According to DFT-HSE06, a Ga dangling bond (backed by three As) with added OH near the interface of Al2O3 on In0.5Ga0.5As(110) (1.1 Å into the In0.5Ga0.5As from interface 1, the upper (110) face of In0.5Ga0.5As against Al2O3) (remark: one site in one model; the passivant also bonds to other atoms) has a net magnetic moment (spin only) in charge state 0 of 0.00 Bohr magnetons.

At the DFT-HSE06 level, interstitial hydrogen near the interface between amorphous La2O3 and the underlying amorphous SiO2 (depth of 1.8 Å in amorphous La2O3 from interface 2, 1 O neighbor(s) in charge state +1, 3 La neighbor(s) in charge state -1) (remark: one site in one model; the H stays a proton, with its electrons on the stack's own atoms) shows a net magnetic moment (spin only) in charge state 0 of 1 Bohr magnetons, a length of the shortest bond formed by the H atom, with O, charge state 0 of 0.988 Å, an IAO charge on the hydrogen atom (q = 0) of 0.34 e and a largest local magnetic moment by Hirshfeld analysis, on La, charge state 0 of 0.30 Bohr magnetons.

At the DFT-HSE06 level, interstitial H in the Si3N4/Si(111) interface region (5.8 Å from interface 1 into the Si, q = +1: bonded to 2 Si, q = -1: bonded to 1 Si) (remark: one site in one model) shows a net magnetic moment (spin only) in charge state -1 of 0.00 Bohr magnetons, a length of the shortest bond formed by the H atom, with Si, charge state -1 of 1.712 Å and an IAO charge on the hydrogen atom (q = -1) of -0.25 e.

At the DFT-HSE06 level, a V_O defect in the vicinity of the interface between Al2O3 and the In-terminated (001) surface of InP (4.6 Å into the amorphous Al2O3 from interface 1, the upper cation-terminated (001) face of InP against Al2O3, at a site bonded to 3 Al) (remark: one site in one model; a charge may be bound only by the small cell) shows a net magnetic moment (spin only) in charge state +1 of 1 Bohr magnetons, a d_min(Al–Al) across the vacancy, q = +1 of 3.36 Å and a largest local magnetic moment by Hirshfeld analysis, on Al, charge state +1 of 0.48 Bohr magnetons.

According to DFT-HSE06, a near-interface Ge vacancy in Al2O3/Ge(001) (3.3 Å inside the Ge from Ge/Al2O3 interface 1 (top (001) face of Ge), site with 4 bonds to Ge) (remark: one site in one model; its rebonding leaves an atom further out short of a bond) has a net magnetic moment (spin only) in charge state +1 of 1 Bohr magnetons, a d_min(Ge–Ge) across the vacancy, q = +1 of 3.25 Å and a largest local magnetic moment by Hirshfeld analysis, on Ge, charge state +1 of 0.41 Bohr magnetons.

According to DFT-HSE06, the oxygen-vacancy–nitrogen complex near the interface of o-HfO2(100) grown on a-SiO2 (located 0.3 Å inside the orthorhombic HfO2 layer from interface 1) (remark: one site in one model) has a net magnetic moment (spin only) in charge state +2 of 1 Bohr magnetons, a length of the shortest bond formed by the N atom, with O, charge state +2 of 1.332 Å, an IAO charge on the nitrogen atom (q = +2) of -0.34 e and a largest local magnetic moment by Hirshfeld analysis, on N, charge state +2 of 0.56 Bohr magnetons.

At the DFT-HSE06 level, S on C's site near the interface of SiO2 on the polar faces of 4H-SiC (1.2 Å into the 4H-SiC from interface 1, the Si face, (0001), of 4H-SiC against SiO2, at a site bonded to 4 Si) (remark: one site in one model) shows a net magnetic moment (spin only) in charge state +1 of 1 Bohr magnetons, a length of the shortest bond formed by the S atom, with Si, charge state +1 of 2.168 Å, an IAO charge on the sulfur atom (q = +1) of -0.17 e and a largest local magnetic moment by Hirshfeld analysis, on Si, charge state +1 of 0.34 Bohr magnetons.

According to DFT-HSE06, oxygen interstitial near the interface between orthorhombic Hf0.5Zr0.5O2(100) and amorphous SiO2 (a-SiO2, 1.3 Å from interface 1, bonding 1 O + 1 Si (charge 0) / 1 Hf + 1 Si (charge -2)) (remark: one site in one model) has a net magnetic moment (spin only) in charge state -1 of 1 Bohr magnetons, a length of the shortest bond formed by the O atom, with Si, charge state -1 of 1.779 Å, an IAO charge on the oxygen atom (q = -1) of -0.51 e and a largest local magnetic moment by Hirshfeld analysis, on O, charge state -1 of 0.78 Bohr magnetons.

At the DFT-HSE06 level, interstitial Si near the interface of Si4O5N2 on Si(001) (1.6 Å into the Si from interface 1, bonded to 1 N + 1 O + 1 Si at charge +2, bonded to 2 Si at charge -1) (remark: one site in one model; the defect moves or rebonds away from this site) shows a net magnetic moment (spin only) in charge state +1 of 1 Bohr magnetons, a length of the shortest bond formed by the Si atom, with O, charge state +1 of 1.644 Å, an IAO charge on the silicon atom (q = +1) of 0.55 e and a largest local magnetic moment by Hirshfeld analysis, on Si, charge state +1 of 0.39 Bohr magnetons.

According to DFT-HSE06, an N-vacancy–2H complex near the interface of a Si3N4 overlayer on the polar GaN faces (Si3N4/GaN interface #1 (Ga-polar, (0001)), 1.5 Å on the amorphous Si3N4 side) (remark: one site in one model; its rebonding leaves an atom further out short of a bond) has a net magnetic moment (spin only) in charge state 0 of 1 Bohr magnetons and a largest local magnetic moment by Hirshfeld analysis, on Si, charge state 0 of 0.50 Bohr magnetons.

According to DFT-HSE06, interstitial oxygen near the interface between amorphous Al2O3 and the underlying amorphous InGaZnO4 (depth of 0.9 Å in amorphous Al2O3 from interface 2, 2 O neighbor(s) in charge state +2, 3 Al neighbor(s) in charge state -2) (remark: one site in one model) has a net magnetic moment (spin only) in charge state 0 of 0.00 Bohr magnetons, a length of the shortest bond formed by the O atom, with Al, charge state 0 of 1.761 Å and an IAO charge on the oxygen atom (q = 0) of -0.85 e.

At the DFT-HSE06 level, a Si dangling bond (backed by two Si and one Ge, a centre of the Pb family) with added Cl near the interface of SiO2/Si0.75Ge0.25(001) strained to Si (0.9 Å from interface 1 on the Si0.75Ge0.25 side) (remark: one site in one model) shows a net magnetic moment (spin only) in charge state 0 of 0.00 Bohr magnetons, a length of the shortest bond formed by the Cl atom, with Si, charge state 0 of 2.072 Å and an IAO charge on the chlorine atom (q = 0) of -0.27 e.

At the DFT-HSE06 level, an N-vacancy–2H complex near the interface of a Si3N4 overlayer on the polar Al0.25Ga0.75N faces (within amorphous Si3N4, 1.2 Å from interface 1 (Al0.25Ga0.75N (0001), metal face, against Si3N4)) (remark: one site in one model) shows a net magnetic moment (spin only) in charge state -1 of 0.00 Bohr magnetons.

At the DFT-HSE06 level, Ga on Hf's site near the interface of amorphous HfO2 on amorphous InGaZn4O7 (1.0 Å into the amorphous HfO2 from interface 1, at a site bonded to 7 O) (remark: one site in one model) shows a net magnetic moment (spin only) in charge state 0 of 1 Bohr magnetons, a length of the shortest bond formed by the Ga atom, with O, charge state 0 of 1.896 Å, an IAO charge on the gallium atom (q = 0) of 1.02 e and a largest local magnetic moment by Hirshfeld analysis, on O, charge state 0 of 0.68 Bohr magnetons.

According to DFT-r2SCAN, an interstitial Rh atom in a-SiOₓ (x = 1.75) (charge 0 e, most stable site in each amorphous cell, cell-averaged) (remark: the glass is a bond-switching model) has a total magnetic moment of 1 Bohr magnetons.

At the DFT-HSE06 level, indium on the silicon site near the interface of a-SiO2 on a-InGaZnO4 (distance to interface 1 = 1.4 Å, in a-SiO2, O coordination number 4) (remark: one site in one model) shows a net magnetic moment (spin only) in charge state 0 of 1 Bohr magnetons, a length of the shortest bond formed by the In atom, with O, charge state 0 of 1.938 Å, an IAO charge on the indium atom (q = 0) of 1.28 e and a largest local magnetic moment by Hirshfeld analysis, on O, charge state 0 of 0.54 Bohr magnetons.

At the DFT-HSE06 level, an O vacancy with 2 N in place of 2 O beside it near the interface of amorphous HfO2 on amorphous Al2O3 (0.1 Å into the amorphous Al2O3 from interface 1) (remark: one site in one model) shows a net magnetic moment (spin only) in charge state 0 of 0.00 Bohr magnetons.

At the DFT-HSE06 level, the W_Hf–V_S complex in free-standing monolayer 1T-HfS2 (remark: such sites, shapes and spins missed their lab check) shows a total spin moment, charge state 0 of 2 Bohr magnetons, a nearest-neighbor W–S distance in charge state 0 of 2.35 Å, a Bader net charge on tungsten in charge state 0 of 1.30 e, a total spin moment, charge state -1 of 1 Bohr magnetons, a nearest-neighbor W–S distance in charge state -1 of 2.37 Å and a Bader net charge on tungsten in charge state -1 of 1.11 e.

According to DFT-HSE06, an O vacancy near the interface of amorphous ZrO2 on amorphous SiO2 (0.6 Å into the amorphous ZrO2 from interface 2, at a site bonded to 1 Si + 2 Zr) (remark: one site in one model) has a net magnetic moment (spin only) in charge state +1 of 1 Bohr magnetons, a shortest distance between neighbouring atoms across the vacancy, Si-Zr, charge state +1 of 3.23 Å and a largest local magnetic moment by Hirshfeld analysis, on Si, charge state +1 of 0.47 Bohr magnetons.

At the DFT-HSE06 level, the V_O + 2H defect close to the Al2SiO5/GaN(0001) interface (Al2SiO5/GaN interface #1 (Ga-polar, (0001)), 0.8 Å on the amorphous Al2SiO5 side) (remark: one site in one model; the passivant doesn't stay bonded at the defect; its depth differs with its charge) shows a net magnetic moment (spin only) in charge state +3 of 1 Bohr magnetons and a largest local magnetic moment by Hirshfeld analysis, on Ga, charge state +3 of 0.49 Bohr magnetons.

According to rev-vdW-DF2 on r2SCAN+rVV10 geometries, single Se atom on free-standing 1L h-BN with a four-atom vacancy of one N plus its three first neighbours (placed at its deepest site) (remark: bonds of the sheet break open) has a total spin magnetic moment of 2 Bohr magnetons, a magnitude of the largest atomic moment opposing the main one, in its PAW sphere of 0.16 Bohr magnetons and a m_max in the PAW sphere of 0.46 Bohr magnetons.

At the DFT-HSE06 level, interstitial oxygen near the interface between amorphous HfO2 and the underlying amorphous InGaZnO4 (inside the amorphous HfO2 film, 5.5 Å off interface 2, +2 state bonded to 2 hafnium and 1 oxygen, -2 state bonded to 3 hafnium) (remark: one site in one model; its depth differs with its charge) shows a net magnetic moment (spin only) in charge state -1 of 1 Bohr magnetons, a length of the shortest bond formed by the O atom, with Hf, charge state -1 of 2.230 Å, an IAO charge on the oxygen atom (q = -1) of -0.54 e and a largest local magnetic moment by Hirshfeld analysis, on O, charge state -1 of 0.70 Bohr magnetons.

According to DFT-HSE06, P on Si's site with added H near the interface of SiO2 on Si(001) (model 3) (0.3 Å into the Si from interface 1) (remark: one site in one model; the passivant doesn't stay bonded at the defect) has a net magnetic moment (spin only) in charge state +2 of 0.00 Bohr magnetons.

According to HSE06+D3(BJ), a Se vacancy with added H near the interface of amorphous Al2O3 on monolayer WSe2 (1.6 Å into the monolayer WSe2 from interface 1) (remark: one site in one model; the passivant doesn't stay bonded at the defect; the defect moves or rebonds away from this site; its depth differs with its charge) has a net magnetic moment (spin only) in charge state +1 of 0.00 Bohr magnetons, a length of the shortest bond formed by the H atom, with O, charge state +1 of 0.958 Å and an IAO charge on the hydrogen atom (q = +1) of 0.42 e.

According to DFT-HSE06, W on Ga's site with added H near the interface of amorphous Al2O3 on β-Ga2O3(-201) (7.0 Å into the β-Ga2O3 from interface 1) (remark: one site in one model; the passivant doesn't stay bonded at the defect; its depth differs with its charge) has a net magnetic moment (spin only) in charge state +1 of 3 Bohr magnetons and a largest local magnetic moment by Hirshfeld analysis, on W, charge state +1 of 2.36 Bohr magnetons.

At the DFT-HSE06 level, an As dangling bond (backed by two Ga and one Al) with added F near the interface of Al2O3 on As-terminated GaAs(001) (1.0 Å into the GaAs from interface 2, the lower As-terminated (001) face of GaAs against Al2O3) (remark: one site in one model; the passivant doesn't stay bonded at the defect; the defect moves or rebonds away from this site) shows a net magnetic moment (spin only) in charge state -1 of 1 Bohr magnetons, a length of the shortest bond formed by the F atom, with Al, charge state -1 of 1.734 Å, an IAO charge on the fluorine atom (q = -1) of -0.60 e and a largest local magnetic moment by Hirshfeld analysis, on As, charge state -1 of 0.69 Bohr magnetons.

At the DFT-HSE06 level, Mg_B–V_N complex in free-standing monolayer h-BN (remark: such sites, shapes and spins missed their lab check) shows a total spin moment, charge state +1 of 1 Bohr magnetons, a nearest-neighbor Mg–N distance in charge state +1 of 1.94 Å, a Bader net charge on magnesium in charge state +1 of 1.67 e, a total spin moment, charge state 0 of 0.0 Bohr magnetons, a nearest-neighbor Mg–N distance in charge state 0 of 1.89 Å and a Bader net charge on magnesium in charge state 0 of 1.66 e.

According to DFT-HSE06, an O vacancy with added S near the interface of amorphous HfO2 on amorphous In3GaZn2O8 (0.1 Å into the amorphous HfO2 from interface 1) (remark: one site in one model; the defect moves or rebonds away from this site) has a net magnetic moment (spin only) in charge state +5 of 1 Bohr magnetons, a length of the shortest bond formed by the S atom, with O, charge state +5 of 1.477 Å, an IAO charge on the sulfur atom (q = +5) of 1.29 e and a largest local magnetic moment by Hirshfeld analysis, on S, charge state +5 of 0.41 Bohr magnetons.

At the DFT-HSE06 level, a near-interface Ge vacancy in HfO2/Ge(001) (0.5 Å into the Ge from interface 1, the upper (001) face of Ge against HfO2, at a site bonded to 2 Ge + 2 O) (remark: one site in one model) shows a net magnetic moment (spin only) in charge state -2 of 0.00 Bohr magnetons and a shortest distance between neighbouring atoms across the vacancy, O-Ge, charge state -2 of 1.80 Å.

According to DFT-HSE06, the Ga_Al substitutional defect near the Al2O3/GaN(0001) interface (4.8 Å deep in a-Al2O3 on Ga-face GaN (0001), interface 1, 4 O neighbours) (remark: one site in one model) has a net magnetic moment (spin only) in charge state -2 of 0.00 Bohr magnetons, a length of the shortest bond formed by the Ga atom, with O, charge state -2 of 1.838 Å and an IAO charge on the gallium atom (q = -2) of 0.65 e.

At the DFT-HSE06 level, nitrogen substituting for oxygen together with added hydrogen near the amorphous HfO2/amorphous In2O3 interface (depth in a-In2O3 = 5.5 Å, relative to interface 1) (remark: one site in one model) shows a net magnetic moment (spin only) in charge state +2 of 0.00 Bohr magnetons.

At the DFT-HSE06 level, a regular Ge-Ge bond with added NH near the interface of GeO2 on Ge(001) (1.1 Å deep in Ge, measured from interface 1) (remark: one site in one model) shows a net magnetic moment (spin only) in charge state -1 of 1 Bohr magnetons and a largest local magnetic moment by Hirshfeld analysis, on Ge, charge state -1 of 0.22 Bohr magnetons.